{"compound": "HfO2", "space_group": "Pca21", "system": "F on O's site next to Ti on Hf's site, in its lowest form at each charge", "method": "HSE06", "remark": "the supercell may bias an open shell's anisotropy; not checked against measurements", "change in formation energy at a hydrostatic volume change of -1.5% (charge 0) [meV]": -27, "change in formation energy at a hydrostatic volume change of +1.5% (charge 0) [meV]": 14, "change in formation energy at -2% biaxial strain in the (001) plane (charge 0) [meV]": -108, "change in formation energy at +2% biaxial strain in the (001) plane (charge 0) [meV]": 8, "change in formation energy at -1% strain under uniaxial stress along [100] (charge 0) [meV]": -15, "change in formation energy at +1% strain under uniaxial stress along [100] (charge 0) [meV]": 7}
{"compound": "2H-aluminum nitride", "system": "complex of C on the N site and a N-site vacancy, in its lowest form at each charge", "method": "HSE06", "remark": "not checked against measurements", "change in formation energy at a hydrostatic volume change of -1.5% (charge +2, Fermi level at the valence band top) [meV]": 230, "change in formation energy at a hydrostatic volume change of +1.5% (charge +2, Fermi level at the valence band top) [meV]": -233, "change in formation energy at -2% biaxial strain in the (001) plane (charge +2, Fermi level at the valence band top) [meV]": 211, "change in formation energy at +2% biaxial strain in the (001) plane (charge +2, Fermi level at the valence band top) [meV]": -279, "change in formation energy at -1% strain under uniaxial stress along [100] in the most favourable orientation (charge +2, Fermi level at the valence band top) [meV]": 21, "change in formation energy at +1% strain under uniaxial stress along [100] in the most favourable orientation (charge +2, Fermi level at the valence band top) [meV]": -49}
{"compound": "3C-silicon carbide", "system": "Al on the Si site, in its lowest form at each charge", "method": "HSE06", "remark": "not checked against measurements", "change in formation energy at a hydrostatic volume change of -1.5% (charge -1, Fermi level at the valence band top) [meV]": 83, "change in formation energy at a hydrostatic volume change of +1.5% (charge -1, Fermi level at the valence band top) [meV]": -83, "change in formation energy at -2% biaxial strain in the (001) plane in the most favourable orientation (charge -1, Fermi level at the valence band top) [meV]": 52, "change in formation energy at +2% biaxial strain in the (001) plane in the most favourable orientation (charge -1, Fermi level at the valence band top) [meV]": -305, "change in formation energy at -1% strain under uniaxial stress along [110] in the most favourable orientation (charge -1, Fermi level at the valence band top) [meV]": -32, "change in formation energy at +1% strain under uniaxial stress along [110] in the most favourable orientation (charge -1, Fermi level at the valence band top) [meV]": -80}
{"compound": "β-silicon nitride", "system": "Pb on the Si site, in its lowest form at each charge", "method": "HSE06", "remark": "not checked against measurements", "change in formation energy at a hydrostatic volume change of -1.5% (charge -2, Fermi level at the valence band top) [meV]": 277, "change in formation energy at a hydrostatic volume change of +1.5% (charge -2, Fermi level at the valence band top) [meV]": -290, "change in formation energy at -2% biaxial strain in the (001) plane (charge -2, Fermi level at the valence band top) [meV]": 734, "change in formation energy at +2% biaxial strain in the (001) plane (charge -2, Fermi level at the valence band top) [meV]": -850, "change in formation energy at -1% strain under uniaxial stress along [100] in the most favourable orientation (charge -2, Fermi level at the valence band top) [meV]": -39, "change in formation energy at +1% strain under uniaxial stress along [100] in the most favourable orientation (charge -2, Fermi level at the valence band top) [meV]": -274}